Calculated properties

a-HfO2 slab with 6.7 surface OH per nm², reaction O-[C4H12NSi]* + Hf(NEtMe)4 → O-Hf(NEtMe)3* + [C4H12NSi]NEtMe (Hf(NEtMe)4 = tetrakis(ethylmethylamido)hafnium) at a full inhibitor layer of bis(dimethylamino)dimethylsilane (bound by SiMe2(NMe2)2 + H* → SiC4H12N* + C2H7N; 1.7 per nm²), A = 1.19 nm², P = 10 Pa
functional: transition-state theory on r²SCAN+rVV10
remark: not checked against measurements; a higher saddle may lie on the way; from a constrained structure, not a true saddle; one patch of a glass that a learned potential made; other bonds change too; the true top may be higher; with estimated vibrations
log k (base 10, k in s⁻¹) for the surface reaction from the adsorbed state at 250 °C: -7.0